Simulation summary

r²SCAN molecular dynamics run on MoS2, recoiling S atom, 2H polytype, bonded to 3 Mo, 150-atom cell at 0 K, at r2SCAN+rVV10's lattice, kicked along [0.7 0.3 -1 0.48], 31° from pointing at a bonded neighbour, on a line that passes 0.8 Å from the S atom 4.4 Å ahead, one trajectory after a recoil of 51.4 eV finished: PKA kinetic energy at t = 3.88 fs = 46.32 eV, PKA kinetic energy at t = 5.25 fs = 41.32 eV, PKA kinetic energy at t = 8.29 fs = 29.29 eV, PKA kinetic energy at t = 11.81 fs = 25.59 eV, PKA kinetic energy at t = 17.3 fs = 24.40 eV, PKA kinetic energy at t = 26.81 fs = 12.18 eV
r²SCAN molecular dynamics run on SiO2, recoiling Si atom, α-quartz structure, bonded to 4 O, 180-atom cell at 0 K, kicked about 3° off [11-20], 56° from pointing at a bonded neighbour, on a line that passes 0.3 Å from the Si atom 4.9 Å ahead, one trajectory after a recoil of 35.7 eV finished: PKA kinetic energy at t = 37.46 fs = 3.17 eV, PKA kinetic energy at t = 54.99 fs = 0.53 eV, PKA kinetic energy at t = 83.77 fs = 0.31 eV, PKA kinetic energy at t = 124.93 fs = 0.08 eV, PKA kinetic energy at t = 185.52 fs = 0.84 eV, PKA kinetic energy at t = 277.55 fs = 1.56 eV
r²SCAN molecular dynamics run on InP (F-43m), primary P recoil, single 14.3 eV recoil along [-0.2 -1 -0.57] in a 144-atom cell at 0 K, 4-fold In coordination, launched 29° from the vector to a bonded neighbour, initial line of flight passing 1.2 Å from the In atom 2.2 Å ahead finished: PKA kinetic energy at t = 3.59 fs = 13.63 eV, PKA kinetic energy at t = 6.06 fs = 12.26 eV, PKA kinetic energy at t = 8.69 fs = 9.93 eV, PKA kinetic energy at t = 11.67 fs = 7.01 eV, PKA kinetic energy at t = 17.19 fs = 5.56 eV, PKA kinetic energy at t = 26.14 fs = 6.58 eV